Within r²SCAN, IrPt$_{8}$ (I4/mmm) is found to have a heat of formation of 0.0 eV atom⁻¹.